Simulation summary

PBEsol gives ordered Sn₀.₅Si₀.₅O₂ in Cmmm (-1.5% biaxial strain parallel to (010)) an elastic strain energy of 11.09 meV atom⁻¹ and an average in-plane normal stress (+ tensile, − compressive) of -11.77 GPa.

MEAM (force field) gives PtFe in R3̄m (strained +4.5% in shear between [0001] and [11̄00]) an elastic strain energy of 4.921 meV atom⁻¹ and a stress in shear of 2.511 GPa.

PBEsol gives Ru₂SnSeS₂ in Pc (uniaxially strained by +2% along [010]) an elastic strain energy of 5.195 meV atom⁻¹ and a σ (uniaxial, tension positive) of 4.848 GPa.

PET-OMat-S+D3(BJ) (machine-learned potential) gives ordered Ge₀.₂₅Si₀.₇₅O₂ in C2 (+2% biaxial strain parallel to (100)) an elastic strain energy of 1.580 meV atom⁻¹ and an average in-plane normal stress (+ tensile, − compressive) of 0.881 GPa.